{"formula": "Lu3O4Cl", "sg": "Cmcm", "xc": "r²SCAN", "V/N [Å³/atom]": 15.9}
{"formula": "RbCuS2", "sg": "Cmcm", "xc": "r²SCAN", "density ρ [g/cm3]": 2.76, "formation energy ΔEcp relative to the most competing phases [meV/atom]": 63, "cohesive energy of the solid [eV per atom]": 3.32}
{"formula": "Co6BeP4", "sg": "P-6m2", "xc": "r²SCAN", "V/N [Å³/atom]": 11.1}
{"formula": "Ba2CoSbO6", "sg": "P-6m2", "xc": "r²SCAN+U", "V/N [Å³/atom]": 13.7}
{"formula": "PbZrF8", "sg": "Pc", "xc": "r²SCAN+rVV10", "density ρ [g/cm3]": 6.21, "cohesive energy of the solid [eV per atom]": 4.70}
{"formula": "LaAu2Sb", "sg": "R-3m", "case": "no spin", "xc": "r²SCAN", "bulk modulus K [GPa]": 82}
{"formula": "Mg2ZnN2", "sg": "P3m1", "xc": "r²SCAN", "ΔEf [eV per atom]": -0.59}
{"formula": "NbPtIn", "sg": "Pnma", "xc": "r²SCAN", "V/N [Å³/atom]": 18.7}
{"formula": "Na6CdSe4", "sg": "P63mc", "xc": "HSEsol", "computed bandgap [eV]": 2.40}
{"formula": "SrCuSi2O6", "sg": "P-1", "xc": "r²SCAN+rVV10", "magnetic moment [μB/atom]": 0.00}
{"formula": "CaCo2Sb2", "sg": "I4/mmm", "xc": "r²SCAN", "computed bandgap [eV]": 0.00}
{"formula": "TlNO3", "sg": "Pnma", "xc": "GGA-PBEsol", "V/N [Å³/atom]": 15.7}